hydroxylated wurtzite ZnO(0001) surface with 5.6 OH per nm² in bridge sites, N atom (in C5H14NOSn; bonded to 2 C and Sn, and to Zn of the surface) of the adsorbed product of the step O-Sn(iPr)(NMe2)2* + H2O → O-Sn(iPr)(NMe2)(OH)* + HNMe2 (earlier: Sn(iPr)(NMe2)3 binds at O-H and loses NMe2 as HNMe2), coverage 0.92 per nm²
functional: r²SCAN+rVV10
remark: the slab has an unscreened polarization field; the product may have lower forms
bond length N-C: 1.47 Å
bond length N-Sn: 2.30 Å
bond length N-Zn (to the surface): 2.05 Å
height above the adsorbate-free surface's top heavy atom: 1.0 Å

the reaction CH3OH* → CH2OH* + H* on Mo(110) precovered with 5.3 Cl per nm², 1.12 nm² cell
functional: RPBE//rev-vdW-DF2
remark: the barrier may be too high, as the path starts above the reactants' lowest state
activation barrier from the adsorbed reactant: 1.13 eV
energy of the transition state less that on the clean surface, both relative to the gas: 0.54 eV

wurtzite GaN (P63mc), Mn on Ga's site next to interstitial Be, charge +1, spin 5/2, about Cs symmetry, nucleus: Ga with 4 N at 1.91 to 1.96 Å, 3.18 Å from the atom with the most spin, mean of 2 alike
functional: hybrid DFT (HSE06)
remark: the isotropic part lacks core polarization
isotropic ⁶⁹Ga hyperfine coupling a: 8.96 MHz
axial ⁶⁹Ga hyperfine coupling b (A∥ = a + 2b): 0.81 MHz

H-covered Si(001)-2×1, band of the wag of BH2 bonded to two Si (mixed with the antisymmetric Si-B stretch of BH2 bonded to two Si; one mode per cell) at the reacting site after the step BH3(g) + H* → BH2* + H2(g) (at a surface Si atom), 2.4 nm² cell
functional: DFT-PBEsol
remark: not checked against measurements; other bonds also changed, which the equation doesn't show; the product may have lower forms; rough, from few k-points
infrared intensity (per cell, summed over both in-plane directions): 0.4 km/mol

Hf(OH)3-NHHf(OH)3 + H3PO4 reaction in water (Hf–N cleavage, cluster model of an oxidized Hf nitride surface), 3 further explicit waters, etchant at 1 mol/L, an alternative to the lowest path found, a path on which the metal first binds the new group
functional: LC-ωPBE-D3(BJ)/SMD//B3LYP-D4
remark: this method missed its lab check; the metal has fewer neighbors than in many solids, so may react far more easily than its film; the metal may hold too few waters; ωB97M-V's barriers on metals are below measured ones; forms with a further bridge, which can be much lower, were left out
Gibbs energy barrier at 25 °C (largest rise from the reactants or any minimum reached first): 82.9 kJ/mol

adsorbate-free Rh(111), C atom (in C5H5Ru; bonded to H, 2 C and Ru; one of 5 alike) of reacted RuCp2 (split into C5H5Ru (on Rh) and C5H5 (on Rh)), coverage 1.01 per nm²
functional: r²SCAN on r²SCAN+rVV10 geometries
remark: other products may be lower
Bader charge of C (ground state): -0.13 e
Bader charge of C (with the core hole, counting its charge): -1.24 e
adsorbate's gain of Bader electrons with the core hole (which overstates the charge transfer): 0.87

zincblende indium monophosphide, (Si(In) + H(i)) complex, charge +1, spin 1/2, about C3v symmetry, nucleus: In with 4 P at 2.54 to 2.59 Å, 6.86 Å from the atom with the most spin, mean of 3 alike
functional: r²SCAN on HSE06 geometries
remark: this charge is never the stable one; the isotropic part lacks core polarization; in a test radical the isotropic part was over 25% off the all-electron value
isotropic ¹¹⁵In hyperfine coupling a: 125 MHz
axial ¹¹⁵In hyperfine coupling b (A∥ = a + 2b): 7.81 MHz

β-Si3N4 (P63/m), P on Si's site next to Ti on Si's site, charge -2, spin 1/2, about C1 symmetry, nucleus: Si with 4 N at 1.69 to 1.76 Å, 3.02 Å from the atom with the most spin
functional: hybrid DFT (HSE06)
remark: the isotropic part lacks core polarization
principal ²⁹Si hyperfine value (smallest in size): -14.6 MHz
principal ²⁹Si hyperfine value (middle in size): -15.6 MHz
principal ²⁹Si hyperfine value (largest in size): -17.2 MHz

hexagonal tantalum disilicide (TaSi2) (No. 180), unsupported (0001) film with a thickness of 1.75 nm, made, 8 atomic layers
functional: DFT (r2SCAN)
relaxed interlayer spacing (layers 1 and 2 from the top): 2.210 Å
relaxed interlayer spacing (layers 2 and 3 from the top): 2.192 Å
relaxed interlayer spacing (layers 3 and 4 from the top): 2.189 Å

adsorbate-free Ru(0001), C atom (bonded to 3 H and C; one of 2 alike) of intact adsorbed HNEt2, coverage 0.99 per nm²
functional: RPBE ΔSCF on r²SCAN+rVV10 geometries
remark: its lab check passed, but had no case like this
core-level C 1s binding energy (from the Fermi level, calibrated to one measured line): 284.71 eV

adsorbate-free cubic-phase TaN(100) with structural distortion, intact adsorbed N2, coverage 0.65 per nm²
functional: r²SCAN on r²SCAN+rVV10 geometries
remark: the thin slab distorts; the surface is metastable, as it has a lower form
work function with the adsorbate: 3.60 eV

hexagonal La2O3 (P-3m1), C on La's site, charge +1, at a 4-fold site of O, 4-fold site of O and a 4-fold site of O, C1 symmetry, local vibrational mode: the 2nd highest of 6
functional: DFT (r2SCAN)
remark: the structure may be metastable in r2SCAN
share of the mode's kinetic energy (on the defect's C): 0.75
share of the mode's kinetic energy (on an O 1.31 Å from the defect's C): 0.14
share of the mode's kinetic energy (on an O 1.30 Å from the defect's C, the higher in share of 2 such): 0.07
share of the mode's kinetic energy (on an O 1.30 Å from the defect's C, the lower in share of 2 such): 0.04
angle of the motion from the c axis (for the defect's C): 89 degrees

a-In–Ga–Zn–O with cation ratio In:Ga:Zn = 3:2:1, Ga atom (bonded to 4 O; 2.74 Å from the defect) at an O vacancy holding one H (charge +1; as H on metal; the missing O was bonded to 2 In and 1 Ga; nearest metals In at 1.9 Å, In at 2.1 Å, Ga at 2.7 Å, Ga at 3.1 Å and Ga at 3.4 Å)
functional: HSE06 on r²SCAN geometries
remark: such values missed their lab check; a learned potential made the glass
quadrupole coupling C_Q of ⁷¹Ga: 24.2 MHz

monoclinic hafnium(IV) oxide, (C(O) + La(Hf)) complex, on the O site with 3 Hf neighbours at a mean 2.08 Å, net spin 1 μB at charge +2 and 2 μB at charge +1, in a metastable form at charge +1
functional: HISS
remark: it has rearranged away from the named sites; one charge is never the lowest (negative U); such values missed their lab check
emission width at 0 K (electron capture at charge +2): 0.51 eV

a-In–Ga–Zn–O with cation ratio In:Ga:Zn = 3:1:1, O atom (bonded to 2 In and 1 Ga at 1.80 to 2.09 Å), defect-free, quenched sample 5
functional: DFT (r2SCAN)
remark: such values missed their lab check; a learned potential made the glass
quadrupole coupling C_Q of ¹⁷O: 4.46 MHz
field-gradient asymmetry η: 0.59

cubic iron monoaluminide (FeAl) (No. 221), in tension along [110], other stresses relaxed
functional: DFT (r2SCAN)
remark: a lower, probably false magnetic state was set aside; run without spin, though a magnetic state lies lower at the highest stress; past the first instability in r2SCAN
volume change (at 7.5% tensile strain): 4.5 %
volume change (at 10% tensile strain): 6.2 %
volume change (at 12.5% tensile strain): 8.1 %
volume change (at 15% tensile strain): 10.0 %
volume change (at 17.5% tensile strain): 11.9 %
volume change (at 20% tensile strain): 13.9 %

a-In–Ga–Zn–O with cation ratio In:Ga:Zn = 2:1:2, O atom (bonded to 2 In and 1 Ga at 1.88 to 2.20 Å), defect-free, quenched sample 6
functional: HSE06 on r²SCAN geometries
remark: such values missed their lab check; a learned potential made the glass
quadrupole coupling C_Q of ¹⁷O: 4.34 MHz

4H-SiC (P63mc), B on Si's site next to B on Si's site, 4H polytype, charge 0, C1 symmetry, atom: the defect's B with the shorter distance to its nearest C, with 4 C as neighbours
functional: DFT (r2SCAN)
on-site force constant (stiffest axis, with all other atoms held): 24.2 eV/Å²
on-site force constant (middle axis, with all other atoms held): 17.5 eV/Å²
on-site force constant (softest axis, with all other atoms held): 8.00 eV/Å²

Lu2Au2In (P4/mbm), (101) top surface, current along [010], single crystal with fully diffuse surfaces
functional: RPBE + a Boltzmann size-effect model
remark: not checked against measurements; its bulk resistivity comes from a calculation that missed its lab check; the phonons aren't converged; the lattice has imaginary phonons at 295 K in one or more functionals
square-wire resistivity at 295 K (5 nm wide): 90.0 μΩ cm
square-wire resistivity at 295 K (10 nm wide): 72.4 μΩ cm
square-wire resistivity at 295 K (20 nm wide): 63.5 μΩ cm

zinc-blende ZnS (F-43m), vacancy of S next to a vacancy of Zn, in its lowest form at each charge
functional: DFT (r2SCAN)
remark: not checked against measurements
lowest principal value of the elastic dipole (positive if it expands the crystal) (charge -2, Fermi level at the valence band top): -17.5 eV
middle principal value of the elastic dipole (positive if it expands the crystal) (charge -2, Fermi level at the valence band top): -17.5 eV
highest principal value of the elastic dipole (positive if it expands the crystal) (charge -2, Fermi level at the valence band top): -10.6 eV

zinc-blende BN, Zn on B's site, charge 0, spin 1/2, about C3v symmetry, nucleus: N with 4 B at 1.55 to 1.57 Å, 5.36 Å from the atom with the most spin, mean of 3 alike
functional: hybrid DFT (HSE06)
principal ¹⁴N hyperfine value (smallest in size): 0.46 MHz
principal ¹⁴N hyperfine value (middle in size): 0.49 MHz
principal ¹⁴N hyperfine value (largest in size): 2.91 MHz
core-polarization part of the isotropic ¹⁴N hyperfine coupling: -0.76 MHz

otherwise adsorbate-free AlN(10-10), reaction OH* + H* → O* + H2(g) (elimination from an adsorbed fragment; the group's H leaves with the other site's H, and its O atom bonds to that site) at two bonded surface atoms (Al-OH and N-H), 1.23 nm² cell
functional: r²SCAN+rVV10
remark: not checked against measurements; its electronic state is in doubt
activation barrier: 4.76 eV
reverse barrier (from an intermediate): 0.52 eV

bare, unpassivated (110) NiAl, surface Al atom (bonded to 6 Ni and 2 Al, and to O of the adsorbate; 0.2 Å above the adsorbate-free surface's top heavy atom) beside intact adsorbed WOCl4, coverage 1.08 per nm²
functional: RPBE ΔSCF on r²SCAN+rVV10 geometries
remark: its lab check passed, but had no case like this; partly dissociated, with a bond stretched by over 18%; its calibration, in a metal, may not carry over
core-level Al 2p3/2 binding energy (from the Fermi level, calibrated to one measured line): 72.91 eV

gaseous Zn(dmp)2, name: bis(3-dimethylaminopropyl)zinc
functional: binary-encounter-Bethe (BEB) theory on G0W0 levels//ωB97X-D3(BJ)
remark: not checked against measurements
electron-impact ionization rate coefficient (Maxwellian electrons, kT = 2 eV): 1.4e-15 m³/s
electron-impact ionization rate coefficient (Maxwellian electrons, kT = 3 eV): 9.1e-15 m³/s
electron-impact ionization rate coefficient (Maxwellian electrons, kT = 5 eV): 5.2e-14 m³/s
electron-impact ionization rate coefficient (Maxwellian electrons, kT = 10 eV): 2.6e-13 m³/s